Calculated properties

| Formula | Space group | Functional | net magnetic moment μ [μB per atom] |
|---|---|---|---|
| K3As11 | R3 | r2SCAN+rVV10 | 0.0 |
| CsKSr2Cl6 | R3 | r2SCAN+rVV10 | 0.0 |
| A15 Ti3Sb | - | DFT-PBEsol | 0.0 |
| YRe2B2 | Fddd | DFT (r2SCAN) | 0.0 |
| Li3Tl3Br10 | P-1 | r2SCAN+rVV10 | 0.0 |
| Mg4(SO2)(SO4)4 | P21/m | r2SCAN+rVV10 | 0.0 |
| LiZnAsO3 | P-1 | DFT (r2SCAN) | 0.0 |
| LiRhZr2S6 | R-3 | r2SCAN+rVV10 | 0.0 |